Calculated properties

reaction Mo(cyclo[CCHCHCHCH])(Cp)* → Mo(Cp)* + cyclo[CCHCHCHCH]* on Mo/N-terminated β-Mo2N(001); RPBE//rev-vdW-DF2 (remark: this method puts whole depositions too far uphill; an adsorbate's ring lies on the surface, and has nearly left its metal); surface reaction energy ΔE, each adsorbate in its own cell -0.18 eV
Cl transfer to the surface (SiHCl3* → SiHCl2* + Cl*) on the Si-terminated TaSi2(10-12) slab with a preadsorbed Br layer of 7.9 atoms nm⁻², 1.53 nm² cell; r2SCAN+rVV10//rev-vdW-DF2 (remark: not checked against measurements; the surface itself rearranges; the layer rearranges into a lower form than its reference; the layer rearranges into a higher form than its reference, and a lower one may exist; the layer has a lower arrangement that the search missed; may include a further rebuilding of the surface); surface reaction energy ΔE, each adsorbate in its own cell 1.15 eV
reaction Al(N(CH3)2)2(Me-amd)* → Al(N(CH3)2)2* + Me-amd* on Al/Cu-terminated η2-CuAl(001) (axes b < c < a), Me-amd: N,N'-dimethylacetamidinate; r2SCAN+rVV10//rev-vdW-DF2 (remark: this method puts whole depositions too far uphill); surface reaction energy ΔE, each adsorbate in its own cell -0.58 eV
glassy Nb2O5, reaction Nb-O + HBr → Nb-Br + H-O of one molecule with one Nb-O bond, at one 2.01 Å bond picked as typical, with the attacked Nb bonded to 5 O, and the leaving O to 2 Nb at an angle of 141° to the bond; PBE0-D3(BJ) on r2SCAN+rVV10 geometries (remark: the same calculation in r2SCAN+rVV10 missed its lab check on reaction energies; a learned potential made the glass; other bonds change too; the search is unsure in glasses with a metal; the molecule splits at another bond first; the attacked bond doesn't fully break); reaction energy relative to the gas-phase molecule and the pristine glass (negative = exothermic) 0.00 eV
SiF2N(CH3)2* dissociation into N(CH3)2* + SiF2* on the silicon-terminated (210) surface of HfSi (b < c < a setting); r2SCAN+rVV10//rev-vdW-DF2 (remark: not checked against measurements); surface reaction energy ΔE, each adsorbate in its own cell 0.75 eV
reaction Al(CH3)* → Al* + CH3* on Al-terminated D023-ZrAl3(110); rev-vdW-DF2 (remark: this method puts whole depositions too far uphill); surface reaction energy ΔE, each adsorbate in its own cell 0.13 eV
splitting of CH3NH* into co-products CH3* and NH* on the (111) face of platinum; optB88-vdW//rev-vdW-DF2 (remark: not checked against measurements); surface reaction energy ΔE, each adsorbate in its own cell -0.21 eV
F/Ge(100)-(2×1) with F-Ge-Ge-F dimers, etch step (*Ge)2GeF2 + H(g) → (*Ge)GeHF2 + *Ge• (H• breaking the Ge-Ge back bond; once the site has reacted with 1 F2), 1.28 nm² cell; HSE06-D3(BJ)//r2SCAN+rVV10 with a ωB97M-V cluster correction (remark: not checked against measurements); reaction energy from separated reactants to product -1.40 eV
reaction ScBr* → Sc* + Br* on Sc/Si-terminated ScSi(010) (axes c < a < b); r2SCAN+rVV10//rev-vdW-DF2 (remark: this method puts whole depositions too far uphill); surface reaction energy ΔE, each adsorbate in its own cell 0.64 eV
clean GaAs(111)B-2×2, reaction Ga(C2H5)3(g) → Ga(C2H5)2* + C2H5* (dissociative adsorption) at two atoms of one trimer (bare As and bare As), 1.66 nm² cell; ωB97M-V//r2SCAN+rVV10 (remark: not checked against measurements; other bonds change too); reaction energy relative to the separated reactants -0.22 eV
the reaction HCOOH* → HCOO* + H* on Mo(321) precovered with 5.4 I per nm², 1.11 nm² cell; rev-vdW-DF2 (remark: not checked against measurements; the layer rearranges into a higher form than its reference, and a lower one may exist); surface reaction energy ΔE, each adsorbate in its own cell -1.24 eV
a-SiC:H with 42 at.% H (modeled as Si40C44H60), reaction Si-Si + H2S → Si-SH + H-Si of one molecule with one Si-Si bond, at one 2.47 Å bond picked as typical, with the attacked Si bonded to 3 C and 1 Si, and the leaving Si to 3 C and 1 Si at angles of 101°, 110° and 119° to the bond; r2SCAN+rVV10 (remark: this method missed its lab check on reaction energies; the glass is a bond-switching model); reaction energy relative to the gas-phase molecule and the pristine glass (negative = exothermic) 0.44 eV
adsorbate-free monoclinic ZrO2(001), etch step HF(g) → F (on 1 Zr) + H (on 1 O), with the surface's Zr-O formed, and Zr-O parted (HF splitting its H-F bond, starting over Zr and O), 1.07 nm² cell; r2SCAN+rVV10 (remark: not checked against measurements; the surface is metastable, as it has a lower form); reaction energy from separated reactants to product -2.99 eV
elementary step CH2CH* + * → C2H2* + H* on Ni2Al3(10-11) with Al termination; optB88-vdW//rev-vdW-DF2 (remark: not checked against measurements); surface reaction energy ΔE, each adsorbate in its own cell -0.43 eV
amorphous Hf2Si2O5N2, reaction Hf-O + H2 → Hf-H + H-O of one molecule with one Hf-O bond, at one 2.21 Å bond picked for a low transition state, with the attacked Hf bonded to 6 O, and the leaving O to 3 Hf at angles of 99° and 137° to the bond; rev-vdW-DF2 on r2SCAN+rVV10 geometries (remark: the same calculation in r2SCAN+rVV10 missed its lab check on reaction energies; a learned potential made the glass; other bonds change too; the search is unsure in glasses with a metal; the attacked bond doesn't fully break); reaction energy relative to the gas-phase molecule and the pristine glass (negative = exothermic) 0.31 eV
α-cristobalite SiO2(101) with 4.9 single silanols per nm², etch step (*NH)Si(CH3)3 + HF(g) → *NH2 + SiF(CH3)3(g) (HF breaking the last Si-N back bond), 1.63 nm² cell; HSE06-D3(BJ)//r2SCAN+rVV10 (remark: not checked against measurements); reaction energy from separated reactants to separated products -0.55 eV; reaction energy ΔE_r (free reactants to adsorbed products, desorption excluded) -1.11 eV; E_des of the gaseous product 0.56 eV